First-principles data

At the LAK on r2SCAN geometries level, an O atom (bonded to 1 Ga and 2 Zn; 3.56 Å from the defect) (the higher in coupling of 2 such) at an O vacancy holding one H (charge +1; as H on metal; the missing O was bonded to 2 Ga and 1 Zn; nearest metals Ga at 1.8 Å, Zn at 2.0 Å, Ga at 2.8 Å, Ga at 3.5 Å and Ga at 3.6 Å) in a-Ga-Zn-O (cation ratio Ga:Zn = 1:1) (remark: such values missed their lab check; a learned potential made the glass) shows a ¹⁷O quadrupolar coupling constant C_Q of 4.54 MHz.

At the RPBE//rev-vdW-DF2 level, the reaction SiH3Cl* → SiH2Cl* + H* on Si-terminated TaSi2(10-12) precovered with 6.5 I per nm² (1.53 nm² cell) (remark: the surface itself rearranges; an adsorbed state may be short-lived; the barrier may be far too high, as the path may not begin at the reactant's lowest pose; the layer rearranges into a higher form than its reference, and a lower one may exist; the search may have missed a lower arrangement of the layer; getting through the layer probably has a higher barrier) shows an activation barrier for the back reaction starting from separately adsorbed products of 0.06 eV.

According to harmonic transition-state theory on r2SCAN+rVV10//rev-vdW-DF2, the reaction SiH<sub>3</sub>CH<sub>3</sub>* → CH<sub>3</sub>* + SiH<sub>3</sub>* on Si-terminated tetragonal MoSi<sub>2</sub>(112) precovered with 4.0 N(CH<sub>3</sub>)<sub>2</sub> per nm² (1.24 nm² cell) (remark: the same calculation in rev-vdW-DF2 missed its lab check on clean surfaces' barriers; an adsorbed state may be short-lived; the barrier may be too low, as DFT didn't follow the whole path) has a log10 of the site-normalized backward rate constant in s⁻¹ at unit coverages, 300 °C of -4.5.

According to r²SCAN, a Ga atom (bonded to 5 O; 3.90 Å from the defect) at interstitial H (charge -1; as H on metal; nearest metals Ga at 1.6 Å, Ga at 1.6 Å, Ga at 2.5 Å, Ga at 3.1 Å and Ga at 3.3 Å) in amorphous In-Ga-Zn-O (In:Ga:Zn = 1:4:1) (remark: not checked against measurements; a learned potential made the glass; usually not the lowest form at this charge; includes a lasting rearrangement of the glass; without the cell's charged background, about 0.2 eV higher per unit of positive charge; with the core hole its sign may differ) has a ΔE<sub>B</sub>(Ga 1s, initial state) with respect to the pristine-film Ga average of 0.18 eV and an initial-state contribution to the Ga 1s binding energy shift, referenced to the same atom with no defect present of 0.13 eV.

According to ωB97X-D3(BJ), the transition state of the gas-phase reaction Hf(CH3O)(MeCp)2(CH3) + HOSiH2OSiH2OH → Hf(OSiH2OSiH2OH)(CH3O)(MeCp)(CH3) + MeCpH (singlet path, step 1 of 2; path: direct proton transfer from the second OH; second reactant: a molecular model of a pair of neighbouring silanols; surface modeled: silica; MeCpH: 1-methylcyclopentadiene) has an imaginary-mode wavenumber (magnitude) of 1205 cm^-1, a Hf–O bond length (additional bond between the reactants) of 2.21 angstrom, an order of the additional hafnium-oxygen bond between the two reacting species from Mayer analysis of 0.49, a C–H bond length (additional bond between the reactants) of 1.92 angstrom, an order of the additional carbon-hydrogen bond between the two reacting species from Mayer analysis of 0.13 and a Σq_Hirshfeld (atoms of reactant 1) of -0.02 e.

According to r²SCAN, an O atom (bonded to 4 In; 2.50 Å from the defect) at interstitial H (charge -1; as H on metal; nearest metals Zn at 1.7 Å, Zn at 2.0 Å, In at 2.0 Å, In at 2.8 Å and Zn at 3.3 Å) in a-In-Zn-O (cation ratio In:Zn = 1:2) (remark: such values missed their lab check; a learned potential made the glass; it may ionize in a larger cell; usually not the lowest form at this charge) has a ¹⁷O quadrupolar coupling constant C_Q of -1.39 MHz and an EFG asymmetry parameter η of 0.67.

According to HSE06 on r2SCAN geometries, an O atom (bonded to 3 Ga; 2.64 Å from the defect) at an O vacancy (charge 0; the missing O was bonded to 3 Ga; nearest metals Ga at 1.5 Å, Ga at 1.6 Å, Ga at 2.1 Å, Ga at 3.2 Å and Ga at 3.4 Å) in amorphous Ga<sub>2</sub>O<sub>3</sub> (remark: such values missed their lab check; a learned potential made the glass) has a ¹⁷O quadrupolar coupling constant C_Q of 7.22 MHz.

According to TASK, missing O atom near the interface of a HfSiO<sub>4</sub> film on Si(001) (2.9 Å into the amorphous HfSiO4 from interface 2, the lower (001) face of Si against HfSiO4, at a site bonded to 3 Hf) (remark: one site in one model; includes a wider rearrangement of the stack; not converged with the cell's size; a lower structure may be missing; the same calculation in HSE06 missed its lab check) has a (+2/0) charge transition level above the Si VBM of 0.24 eV.

According to optB88-vdW on rev-vdW-DF2 geometries, an ordered monolayer of the sulfonic acid C6H6O3S (R-SO3H → RSO3* + ½ H2, R = phenyl) on clean cobalt (0001) surface (3.81 molecules per nm², 2 per cell) (remark: not checked against measurements; uncertain by about 0.2 μB) has a spin moment of the ferromagnetic slab after coating minus that before of -0.1 μB per molecule.

According to r²SCAN, an Al-for-Mg substitution neighboring H in an interstitial position in MgO (charge 0, Cs symmetry, atom: the defect's Al, with 6 O as neighbours) has an Einstein frequency along the stiffest axis (all other atoms fixed) of 535 cm^-1, an Einstein wavenumber along the intermediate principal axis (all other atoms fixed) of 371 cm^-1 and an Einstein wavenumber along the softest principal axis (all other atoms fixed) of 367 cm^-1.

According to ωB97M-V/SMD//B3LYP-D4, the Al(OH)<sub>2</sub>(H<sub>2</sub>O)-AsH<sub>2</sub> + Br<sub>2</sub> reaction in water (Al–As bond oxidation, cluster model of AlAs) (3 further explicit waters, etchant at 1 mol/L, multistep oxidation) (remark: this method missed its lab check; the change with temperature is unreliable; rough, as its top isn't a saddle; the metal has fewer neighbors than in many solids, so may react far more easily than its film; the metal may hold too few waters; ωB97M-V's barriers on metals are below measured ones) has a Gibbs free energy of activation ΔG‡ at 80 °C for the greatest climb from the reactants or any previously reached minimum of 16.6 kJ/mol and a log10(k<sub>Eyring</sub>/s⁻¹) per bond at 80 °C with 1 mol/L etchant of 10.4.

At the rev-vdW-DF2 level, CHCHCHC adsorbed on the Rh(100) surface shows a shortest interfacial C–Rh bond, adsorbate C to surface Rh of 2.02 angstrom, a longest intra-adsorbate C-C bond length of 1.47 angstrom and a d<sub>max</sub>(C-H) within the adsorbate of 1.11 angstrom.